Computed values

tetragonal Ga2HfY2 (100) in P4/mbm, #127, 10.9-Å-thick slab by GGA-PBEsol -> calculated energy band gap 0.00 eV